Calculated properties

Compound  Symmetry  Method  Remark  Net moment [μB per atom]
monoclinic CsKSn2  C2/c, #15  r2SCAN  -  0.00
cubic PaURu2  F-43m, #216  PBE  -  0.00
MnFeO(PO4)  C2/c  r2SCAN+U+rVV10  -  0.00
tetragonal Lu5IrPb2  I4/mcm, #140  r2SCAN  the magnetic order is undecided  0.00
Ag3F8  P21/c  r2SCAN  -  0.00
orthorhombic Hg3Te2I2  Imma, #74  r2SCAN+D3  -  0.00
tetragonal NaMn2F6  P42nm, #102  r2SCAN+U  -  0.00
monoclinic LaBiReO5  C2/m, #12  r2SCAN  -  0.00
orthorhombic CsVOF3  Pbam, #55  r2SCAN+U  the magnetic order is undecided  0.17
tetragonal CdInGaTe4  I-4, #82  r2SCAN+rVV10  -  0.00
tetragonal CsMnTaS4  I-4, #82  r2SCAN  -  0.00
orthorhombic KLi3S2  Pmn21, #31  r2SCAN+rVV10  -  0.00
tetragonal InPS4  I-4, #82  PBE  -  0.00
monoclinic CaSnGeO5  C2/c, #15  r2SCANh  -  0.00
BaPb2(PF6)F5  Cmmm  r2SCAN+rVV10  -  0.00
triclinic Ba3Fe2O5(OH)4  P1, #1  r2SCAN+rVV10  -  0.00
hexagonal TmBS3  P63/m, #176  HSE06  4f moments left out  0.00
triclinic Ba2Al6S11  P1, #1  HSEsol  -  0.00
orthorhombic CuI  Pmm2, #25  vdW-DF-cx  -  0.00
tetragonal TlAgF4  I-4m2, #119  r2SCAN+rVV10  -  0.00
tetragonal BaFeO2F  P4/mmm, #123  r2SCAN  -  0.00
Cs2AuScBr6  I4/mmm  r2SCAN+rVV10  -  0.00
monoclinic Bi2TaO5Br  C2/m, #12  r2SCANh  -  0.00
α-Bi2O3  -  r2SCAN  -  0.00